DFT results

compound & space group & theory & result \\
\hline
Ca2PbGeTe4 & Cmmm & r2SCAN+rVV10 & magnetization M 0.0 μ_B/atom \\
Mn$_2$Ni$_8$Ga$_3$Al$_2$Si & R$\bar{3}$m & r2SCAN, with independent particles & k$_{film}$(193 nm) 2.13; film refractive index at 193 nm 2.10; thickness giving an optical density (OD) of 3 at a wavelength of 193 nm 49 nm \\